When Ba$_2$HgSb$_2$ (Cmc2$_1$) is calculated with r²SCAN, the net magnetic moment μ is 0.00 μ_B/atom. We ran HSE06+D3 on HeHg$_3$ (P6$_3$/mmc) and found that its net magnetic moment μ is 0.00 μ_B/atom. We ran r²SCAN on Sr$_2$RuH$_6$ (Fm$\bar{3}$m) and found that its net magnetic moment μ is 0.00 μ_B/atom. When FeSi$_2$ (Cmcm) is calculated with r²SCAN, the net magnetic moment μ is 0.00 μ_B/atom. When Rb$_2$NiPtF$_6$ (P4/mmm) is calculated with r2SCAN+U, the net magnetic moment μ is 0.00 μ_B/atom. When UON (P42/mmc) is calculated with r²SCAN, the net magnetic moment μ is 0.33 μ_B/atom. We ran r2SCAN+U on Ac$_2$NiCoO$_6$ (R$\bar{3}$) and found that its net magnetic moment μ is 0.30 μ_B/atom. We ran r²SCAN on GdNi$_2$As$_2$ (P4/nmm) (remark: the magnetic order is undecided) and found that its net magnetic moment μ is 0.00 μ_B/atom.